Computed values

r²SCAN with HSE06 band edges gives B incorporated on the Ge sublattice (BGe) in hexagonal germanium dioxide (dopant-favourable growth limit, (Δμ_B, Δμ_Ge) = (-4.7, -3.08) eV with respect to the elements) (remark: not checked against measurements) a formation energy with Fermi level at valence band top (charge +1) of 1.91 eV, a formation energy with Fermi level at valence band top (charge -1) of 4.60 eV and a formation energy with Fermi level in mid gap of 1.86 eV.